Computed values

PBEsol gives the (010) facet of orthorhombic ordered TaAs₀.₅P₀.₅ (#44) (5.1 Å thick film) an average DOS within approximately ±0.2 eV of the Fermi level of 0.823 states/eV per atom.